compound, symmetry, system, functional, remark, result
CaCu4As2 (calcium copper arsenide), #166, -, r²SCAN, -, atomic volume 15.8 Å3/atom
Zn3Ga2Te6 (zinc gallium telluride), #5, -, r2SCAN+rVV10, -, ΔHf -0.47 eV atom⁻¹
MgV2O5, Cmcm, -, PBEsol+U, -, static k value 7.9
Ga2Te5, Cc, -, HSE06 + spin-orbit coupling, -, intrinsic carrier density at 600 K 2.4e+15 cm^-3; intrinsic carrier density at 900 K 1.9e+17 cm^-3
Ca2TiSnSi2O10, #2, positive charge carriers (holes), r2SCAN + spin-orbit coupling, -, thermopower S with 1e+18 carriers/cm³ at 900 K 832 uV/K; thermopower S with 1e+19 carriers/cm³ at 900 K 633 uV/K; thermopower S with 1e+20 carriers/cm³ at 900 K 435 uV/K; thermopower S with 1e+21 carriers/cm³ at 900 K 236 uV/K
SrPd2Ge2 (strontium palladium germanide), #139, -, r²SCAN, -, "TCR at room temperature 0.34 % per K; ρ(77 K) 6.6 μΩ cm; 8 nm wire resistivity at room temperature along the best of three axes 36 μΩ cm; current-weighted electron mean free path at room temperature 4.1 nm; transport relaxation time τtr (Drude model, 300 K) 5.3 fs; κe (Wiedemann–Franz, 300 K) 24 W/(m K)"
WC-type MoN, #187, 600 K, r²SCAN, -, median free path of the heat carriers 9.1 nm; median vg (heat carriers) 4.2 km/s; median relaxation time of heat-carrying phonons 2.2 ps
ScNiSi3 (scandium nickel silicide), #65, -, r2SCAN + spin-orbit coupling, "The undoped crystal's own electrons and holes change the coefficient by 10 μV/K or more up to 10²¹ per cm³ at 300 K, up to 10²¹ at 600 K and up to 10²¹ at 900 K, and the second set's often at heavier doping and lower temperature too. Those values hang on the overlap, and on giving electrons and holes the same relaxation time", intrinsic σ/τ along the a axis at room temperature 470 ×10¹⁸ per Ω m s; intrinsic σ/τ along the a axis at 600 K 470 ×10¹⁸ per Ω m s; intrinsic σ/τ along the a axis at 900 K 470 ×10¹⁸ per Ω m s; intrinsic b-axis conductivity per unit relaxation time (σb/τ) at room temperature 140 ×10¹⁸ per Ω m s; intrinsic b-axis conductivity per unit relaxation time (σb/τ) at T = 600 K 130 ×10¹⁸ per Ω m s; intrinsic b-axis conductivity per unit relaxation time (σb/τ) at T = 900 K 130 ×10¹⁸ per Ω m s